DFT results

MACE-MPA-0 (machine-learned potential) run on Co2 Fe1 Mg4 (space group I4/mmm, No. 139), lattice fixed to that of FeCo2Al4 (remark: without LO-TO splitting) finished: top optical phonon = 464 cm-1
r²SCAN+rVV10 run on NbFe4Au (space group F-43m), on the lattice of ZrFe4Au finished: density of states within about 0.2 eV of the Fermi level = 0.827 states/eV per atom, spin polarisation near the Fermi level = -39.63 %, largest spin moment on one atom = 2.712 μB